SrPbTi2O6 (Pmm2, orthorhombic), -0.75% equibiaxial strain in (010) | GGA-PBEsol | unit-cell edge length a: 3.863 Å | lattice parameter b: 7.835 Å | unit-cell edge length c: 3.966 Å | calculated density: 6.730 g/cm³ | avg. NN distance rNN: 2.030 Å | smallest first-neighbour distance of strontium: 2.645 Å
CaVAsO6 (Cm, monoclinic) | PET-OMat-S (machine-learned potential) | wavenumber of the lowest-lying optical phonon at the Brillouin zone centre (negative if imaginary): 94.77 cm-1